the gas-phase dissociative ionization e⁻ + (SiMeCl2)2 → CH3SiClSiCl2CH3 + Cl⁺ + 2 e⁻, parent molecule: 1,1,2,2-tetrachloro-1,2-dimethyldisilane by B2GP-PLYP-D3(BJ)//ωB97X-D3(BJ) (remark: not checked against measurements) => thermodynamic energy threshold E_thr at 0 K 17.55 eV
gaseous TaCl4(NMe2)⁻, doublet, anion of: tetrachloro(dimethylamido)tantalum by ωB97X-D3(BJ) => shortest center-to-ligand Ta-Cl distance 2.372 Å, longest Ta–Cl distance from the central atom to a ligand 2.432 Å, R_Ta–N 1.962 Å, minimum bond angle θ(Cl–Ta–Cl) 88 degrees, widest Cl–Ta–Cl angle 171 degrees, smallest Cl–Ta–N bond angle 94 degrees
single copper adatom on Cu(110) under a 1.5% biaxial tensile strain by r2SCAN+rVV10 (remark: this method missed its lab check on metal adatoms) => adsorption energy relative to the free atom (negative = bound) -3.760 eV
the gas-phase dissociation MoCl4I → MoCl4 + I by B2GP-PLYP-D3(BJ)//ωB97X-D3(BJ) (remark: not checked against measurements) => ΔE_diss(0 K) 0.98 eV
free-standing (100) slab of polar orthorhombic (Pca21) Hf0.5Zr0.5O2 with 2 cation layers, polar c axis, alternating Hf/Zr layers, bare surfaces named for the polarization before relaxation by r2SCAN+rVV10 (remark: not checked against measurements; the film left that phase as it relaxed, and what it became depends on the search) => half the slab's total excess 2D stress along the 5.04 Å lattice vector (tensile positive) 1.30 N/m, half the slab's total excess 2D stress perpendicular to the 5.04 Å lattice vector (tensile positive) 1.60 N/m, magnitude of the shear component of the excess stress per face along the 5.04 Å axis 5.64 N/m
non-crystalline InGaZnO4, In atom (neighbours O at 2.10, 2.11, 2.24 and 2.42 Å; nearest metal Zn at 2.99 Å; 2.18 Å from the defect) with the most spin in its sphere at an O vacancy (charge +1; the missing O was bonded to 2 In, 1 Ga and 1 Zn; nearest metals Zn at 2.2 Å, In at 2.2 Å, In at 2.4 Å, Ga at 2.8 Å and Zn at 3.2 Å) by LAK on r2SCAN geometries (remark: a learned potential made the glass; it may ionize in a larger cell; this form is never the stable one in HSE06) => s-channel spin population in the atom's projector augmented-wave sphere 0.108 electrons, p component of the local spin magnetization in the PAW sphere 0.059 electrons, d-orbital spin population in the atom's PAW sphere 0.005 electrons
*HCN → *CH + *N on Mo5Si3(110) (Si-terminated) by harmonic transition-state theory on r2SCAN+rVV10//rev-vdW-DF2 (remark: the same calculation in rev-vdW-DF2 missed its lab check on barriers) => log10 of the forward rate constant in s⁻¹ at 200 °C 4.0, log10 of the forward rate constant in s⁻¹ at 300 °C 5.5, log10 of the forward rate constant in s⁻¹ at 400 °C 6.7, log10 k_b (s⁻¹ per site, unit coverages) at 300 °C -1.9, log10 of the fraction of gas-phase collisions with the surface that lead to reaction at 300 °C 0.0
gas-phase reaction Si(CF3)(OMe)3 → Si(CF3)(OMe)2 + OMe by a collision-limit estimate on ωB97M-V//PBE0-D3(BJ) (remark: not checked against measurements) => upper bound on log10(k∞/s⁻¹) at 200 °C -36.9, upper bound on log10(k∞/s⁻¹) at 300 °C -27.0, upper bound on log10(k∞/s⁻¹) at 400 °C -20.0
bare hexagonal La2O3(0001), reaction HfCl4 → HfCl3* + Cl* (dissociative adsorption), 1.20 nm² surface cell by ωB97M-V//r2SCAN+rVV10 (remark: not checked against measurements) => energy of adsorption before reaction, with negative values for bound states -2.98 eV, E(product) − E(separated reactants) -2.19 eV, reaction energy for the lowest-energy site found, from separated reactants to product -3.04 eV
aqueous reaction H2O2 + [Si(OH)3(OAl(OH)3)]⁻ → [Al(OH)3(OOH)]⁻ + Si(OH)4, purely implicit solvation in pure water, undissociated molecules at 1 M by ωB97M-V/C-PCM//B3LYP-D4 (remark: checked against only a few measurements) => reaction Gibbs energy Δ_rG at 25 °C 34.4 kJ/mol
6-coordinate surface site on α-AlF3(01-12), ligand transfer F* + AlCl(CH3)2 → CH3* + AlFCl(CH3), which hands CH3 to a top Al atom (originally bonded to 6 F), 1.92 nm² surface cell by r2SCAN+rVV10 (remark: not checked against measurements) => energy of adsorption before the reaction step (negative if bound) -2.23 eV, ΔE (separated reactants → separated products) 0.16 eV, energy of the adsorbed products relative to the separated reactants, before desorption -2.72 eV, E_des of the gaseous product 2.88 eV
gas-phase dissociative ionization e⁻ + Ir(MeCp)(CO) → Ir(CO) + MeCp⁺ + 2 e⁻ by r2SCAN-D4//ωB97X-D3(BJ) (remark: not checked against measurements; a ground state's spin is unsure) => thermodynamic energy threshold E_thr at 0 K 11.05 eV
low quartz (SiO2), point defect Cr_Si, minimum-energy configuration at every charge state by DD-r2SCAN (remark: the supercell may bias an open shell's anisotropy; not checked against measurements) => minimum principal component of the elastic dipole tensor, charge state +1, Fermi level at the valence band maximum (positive for expansion) -1.1 eV, elastic dipole P_mid (intermediate eigenvalue, positive for outward expansion of the crystal), charge +1, E_F = VBM -0.9 eV, largest eigenvalue of the defect force-dipole tensor at charge +1, with the Fermi level at the valence band edge (positive when the defect expands the lattice) 1.0 eV
gaseous SnHMe, name: hydrido(methyl)tin by ωB97M-V without VV10//ωB97X-D3(BJ) => molecular dipole moment 0.56 D
an isolated pair of neutral He and Se atoms, lowest electronic state found, relative to the separate atoms by scalar-relativistic CCSD(T) (remark: not checked against measurements) => interatomic potential energy U(r) at r = 0.07 Å 8232.4 eV, interatomic potential energy U(r) at r = 0.1 Å 4822.8 eV, interatomic potential energy U(r) at r = 0.125 Å 3360.3 eV, interatomic potential energy U(r) at r = 0.15 Å 2442.7 eV, interatomic potential energy U(r) at r = 0.2 Å 1394.4 eV, interatomic potential energy U(r) at r = 0.25 Å 860.8 eV
theta-Al2O3, nearest-neighbor N_O–v_O pair, minimum-energy configuration at every charge state by DFT-HSE06 (remark: its two charges lie on unlike sites or axes; not checked against measurements) => (+1/-1) charge transition level above the VBM at -1.5% hydrostatic volume change 3.965 eV, (+1/-1) charge transition level above the VBM at +1.5% hydrostatic volume change 3.996 eV, CTL (+1/-1) referenced to the valence band edge, -2% in-plane biaxial strain on (001) 4.022 eV, CTL (+1/-1) referenced to the valence band edge, +2% in-plane biaxial strain on (001) 3.972 eV, ε(+1/-1) − E_VBM under [100] uniaxial stress at -1% strain 4.003 eV, ε(+1/-1) − E_VBM under [100] uniaxial stress at +1% strain 3.960 eV
clean (0001) surface of ruthenium, reaction RuO4 → RuO3* + O* at a full inhibitor layer of trichloro(propyl)silane (bound by Si(nPr)Cl3 → SiC3H7Cl* + 2 Cl*; 1.3 per nm²), 10 Pa gas pressure, 1.57 nm² cell by transition-state theory on r2SCAN+rVV10 (remark: not checked against measurements; from a constrained structure, not a true saddle; other bonds change too; with estimated vibrations) => log10(net TOF / s⁻¹) at 150 °C, without competing reactions 4.3, log10(net TOF / s⁻¹) at 250 °C, without competing reactions 4.3, log10(net TOF / s⁻¹) at 350 °C, without competing reactions 4.2
sinoite (Si2N2O), point defect C_N, charge 0, spin 1/2, about C1 symmetry, nucleus: O with 2 Si at 1.62 to 1.63 Å, 2.82 Å from the atom with the most spin by DFT-HSE06 => ¹⁷O HFC principal value A_ii (lowest in magnitude) -2.47 MHz, ¹⁷O A-tensor eigenvalue of intermediate magnitude -2.53 MHz, ¹⁷O HFC principal value A_ii (greatest in magnitude) -12.6 MHz, core-polarization contribution to the ¹⁷O isotropic hyperfine coupling constant 2.51 MHz
SnF4(001) surface, reaction Sn* + 4 F* + 3 Al(CH3)3(g) → Sn vacancy + SnF(CH3)3(g) + 3 AlF(CH3)2(g) at a top Sn atom (originally bonded to 6 F), 1.65 nm² surface cell by RPBE//r2SCAN+rVV10 (remark: r2SCAN+rVV10 missed its lab check on which materials etch) => overall reaction energy, normalized per atom removed -2.70 eV
amorphous SiO2 with one OH group per six Si atoms (Si36O75H6 model), reaction Si-OH + H2 → Si-H + H2O of one molecule with one Si-OH bond, at a representative 1.62 Å Si–O bond, with the attacked Si coordinated by 4 O, and the leaving O by 1 H and 1 Si at 124° to that bond by r2SCAN+rVV10 (remark: this method missed its lab check on reaction energies; the glass is a bond-switching model) => reaction energy E_rxn (w.r.t. the isolated molecule and bare glass, by-product outgassed, negative if downhill) 1.21 eV
SiF2(a) → SiF(a) + F(a) on the Mo(110) surface with a preadsorbed oxygen density of 10.7 atoms/nm², surface cell area 1.12 nm² by harmonic transition-state theory on r2SCAN+rVV10//rev-vdW-DF2 (remark: the same calculation in rev-vdW-DF2 missed its lab check on clean surfaces' barriers; the layer has a lower arrangement that the search missed; the layer rearranges into a higher form than its reference, and a lower one may exist; any barrier to entering the layer is left out) => common logarithm of the reaction probability per surface collision from the gas phase at 300 °C, layer blocking not included 0.0
(111) planar fault of intrinsic type in a random face-centered cubic Cu0.5Pd0.5 alloy, no segregation by RPBE on r2SCAN geometries (remark: the same calculation in r2SCAN missed its lab check) => fault energy 66.3 mJ/m²
a single Ru adatom on Ta(110) with Ni in a quarter of its top layer by DFT-PBEsol (remark: not checked against measurements; the added element's arrangement is assumed) => lowest hopping diffusion barrier 1.160 eV, E_a for exchange with a surface atom 0.168 eV
amorphous oxide with a metal composition of In:Ga:Zn = 1:4:1, In atom (with a share of the trapped electrons; neighbours O at 2.13, 2.24 and 2.24 Å; nearest metal In at 2.82 Å; 2.6 Å from the defect) at interstitial H (charge -1; as a hydroxyl; nearest metals Ga at 2.4 Å, Ga at 2.5 Å, In at 2.6 Å, Ga at 2.7 Å and In at 2.9 Å) by LAK on r2SCAN geometries (remark: such values missed their lab check, which had only other elements; a learned potential made the glass; metals trap two of the electrons, and in HSE06 such forms are almost never as stable as charge +1; includes a lasting rearrangement of the glass) => C_Q(¹¹⁵In) -363 MHz, electric field gradient asymmetry parameter 0.35